First-principles data

tetragonal Cs2LiAgBr3Cl (P4mm) was studied in HSE06 (remark: doubtful: the cell and its end members may not have kept one structure), where its excess enthalpy over a mechanical mixture of P4mm Cs2LiAgBr4 and P4mm Cs2LiAgCl4 equals -0.198 meV per atom.
Within PBEsol, Se substituting for N in TiZrCN (R3m) (1 in 7) is found to have an electronic DOS in a window of about ±0.4 eV centered on the Fermi energy of 0.313 states/eV per atom.
monoclinic Ti4TaRu (C2/m) was studied in r2SCAN+D3(BJ)+SOC, where its electronic DOS in a window of about ±0.4 eV centered on the Fermi energy equals 1.071 states/eV per atom.
Within r2SCAN+rVV10, monoclinic PdNb2S2Se4 (C2/m) is found to have a heat of formation of -0.90 eV/atom.
Within HSE06, Sb substituting for P (site 2 of 4) in Ga3Al4P4As3 (R3m) (1 in 12) is found to have a calculated largest eigenvalue gap in the neighborhood of the Fermi level of 1.968 eV and a calculated gap between the highest occupied and lowest unoccupied levels of 1.968 eV.
Within r2SCAN, the (010) surface plane of orthorhombic Ru2CuAl3 (Cmmm) (18.7 Å film) is found to have a γ_surf of 2.21 J m⁻².
As at the Si position (AsSi) in hexagonal Ti4AuSiN2 (P-6m2) (1 in 4) was studied in r2SCAN, where its electronic DOS in a window of about ±0.4 eV centered on the Fermi energy equals 0.520 states/eV per atom.
The (001) surface of ScAu3 (Pmmn) (14.9 Å film) was studied in HSE06 (remark: doubtful: it includes the strain energy of another functional's geometry), where its γ_surf equals 1.07 J m⁻².
tetragonal Ta2AgPd3Cu2 (I4/mmm) was studied in N12, where its heat of formation equals -0.12 eV/atom.
A neutral Zr antisite on the Si site (ZrSi) in orthorhombic Zr2PtSi2 (Immm) (35-atom cell, from the pure elements) was studied in PET-OMat-S (machine-learned potential), where its formation energy E_f equals 3.39 eV.
Within optB88-vdW, the (111) surface plane of cubic Hf6Zr2N (Fm-3m) (10.3 Å film) is found to have an electronic DOS in a window of about ±0.2 eV centered on the Fermi energy of 1.279 states/eV per atom.
Within r2SCAN, orthorhombic Co4NiAg3 (Pmm2) is found to have a lattice parameter along the a axis of 2.625 Å, a lattice parameter b of 8.406 Å and a unit-cell parameter c of 4.906 Å.